Calculated properties

formula & space group & case & method & remark & result \\
\hline
Mg4Ag3Ge & #166 & neutral magnesium vacancy defect (14-fold site), 32-atom supercell & HISS & - & density of states N(E) averaged over approximately E_F ± 0.4 eV 0.235 states/eV per atom \\
Na2TlNbO4 & #121 & neutral oxygen vacancy defect, 32-atom supercell & WC & - & calculated largest energy gap near the Fermi level 1.575 eV; calculated energy gap between occupied and unoccupied states 1.349 eV \\
BiF2Cl(001) surface & #63 & 7.2 Å slab & HSE06 & - & calculated energy band gap 4.6 eV \\
Co2Cu5(100) surface & #71 & 4.9 Å slab & r2SCAN+rVV10 & doubtful: it includes the strain energy of another functional's geometry & γ_surf 2.3 J m⁻² \\
TaMo2C2 & #127 & - & PBEsol & - & V/N 11 Å^3/atom \\
Ta4InC3 & P63/mmc & - & PET-OMat-S (machine-learned potential) & - & ΔE_f -0.6 eV/atom \\
CaLaYAg & P4mm & - & SevenNet-l3i5 (machine-learned potential) & - & polycrystalline shear modulus in the Voigt-Reuss-Hill approximation 14.15 GPa; E_Hill 37.29 GPa; single-crystal elastic constant C11 57.94 GPa; single-crystal elastic constant C12 22.24 GPa; single-crystal elastic constant C13 24.58 GPa; single-crystal elastic constant C33 48.77 GPa \\
Tl2ReCl6 & #225 & lead at the thallium position, sublattice concentration 1/8 & SCAN+rVV10 & not the ground state; doubtful: it includes the strain energy of another functional's geometry & substitutional energy 1.1 eV \\
Sr2Pd6BSi & #166 & barium at the strontium position, sublattice concentration 1/8 & r2SCAN & - & a 5.940 Å; lattice parameter c 17.88 Å; mean distance between the dopant and its 22 nearest neighbours 3.557 Å; volume change per atom 0.668 % \\
In2PAs(100) surface & #31 & 10.6 Å slab & HISS & - & ionisation energy 5.7 eV \\
RhPt3(111) surface & #221 & 9.0 Å slab & v2-sregTM & doubtful & density of states N(E) averaged over approximately E_F ± 0.2 eV 1.986 states/eV per atom \\
Ga7P2As5 & #8 & selenium at the arsenic position (site 3 of 5), sublattice concentration 1/10 & HSE06 & - & calculated largest energy gap near the Fermi level 1.446 eV; calculated energy gap between occupied and unoccupied states 0.000 eV \\
Al8C3N4 & R-3m & - & r2SCAN & - & density of states N(E) averaged over approximately E_F ± 0.4 eV 0.085 states/eV per atom \\
MoPd3 & #139 & neutral molybdenum-on-palladium antisite defect (site 2 of 2), 36-atom supercell & r2SCAN & - & density of states N(E) averaged over approximately E_F ± 0.4 eV 0.788 states/eV per atom \\
Ba2AgZn4Ge3 & P-4m2 & Mg substituting for Ag, 1 in 4 & PET-OMat-S (machine-learned potential) & - & substitutional energy 0.0 eV \\
HgZn2CdS4 & #6 & - & PET-MAD-S 1.6+D3(BJ) (machine-learned potential) & - & isotropic aggregate V_S 1.937 km/s; Debye temperature derived from elastic moduli 231.3 K \\
RhPt2Ga2(10-11) surface & #164 & 8.8 Å slab & r2SCAN & - & density of states N(E) averaged over approximately E_F ± 0.2 eV 0.470 states/eV per atom \\
CaO2(100) surface & #33 & 14.0 Å slab & HSEsol & - & calculated energy band gap 3.9 eV \\
Ta3TiVC5 & #160 & hafnium at the tantalum position (site 3 of 3), sublattice concentration 1/12 & r2SCAN & doubtful: the cells may differ in a second way, such as a distortion that only some of them made, so their differences needn't come from the stated change & density of states N(E) averaged over approximately E_F ± 0.4 eV 0.315 states/eV per atom \\
YSc2GaN & #123 & neutral oxygen interstitial, 30-atom supercell & r2SCAN & - & largest displacement of a host atom 0.389 Å \\
Zr2Pd2AlSb & #122 & - & PBEsol & - & Debye temperature derived from elastic moduli 344.4 K \\
MgCd7S4Se4 & #1 & zinc at the cadmium position (site 2 of 7), sublattice concentration 1/14 & r2SCAN & - & calculated largest energy gap near the Fermi level 1.542 eV; calculated energy gap between occupied and unoccupied states 1.542 eV \\
NiHfAs2(001) surface & #62 & 13.0 Å slab & PBEsol & - & density of states N(E) averaged over approximately E_F ± 0.2 eV 0.584 states/eV per atom \\
La2RuNi3Si4 & #115 & neutral silicon vacancy defect (site 1 of 3), 30-atom supercell & r2SCAN & - & density of states N(E) averaged over approximately E_F ± 0.4 eV 0.509 states/eV per atom \\